Simulation summary

* amorphous SiO2 with 4.1 OH per nm², reaction O-[C4H12NSi]* + HfI4 → O-HfI3* + [C4H12NSi]I at a full inhibitor layer of bis(dimethylamino)dimethylsilane (bound by SiMe2(NMe2)2 + H* → SiC4H12N* + C2H7N; 2.1 per nm²), 1.45 nm² cell, gas at 10 Pa: transition-state theory on rev-vdW-DF2//r2SCAN+rVV10 (remark: not checked against measurements; one patch of a glass that a learned potential made; the slab has a lower form; with estimated vibrations) log10 of the site-normalized net reaction rate in s⁻¹ at 150 °C, with competing channels neglected -16.4, log10 of the site-normalized net reaction rate in s⁻¹ at 250 °C, with competing channels neglected -13.6, log10 of the site-normalized net reaction rate in s⁻¹ at 350 °C, with competing channels neglected -11.7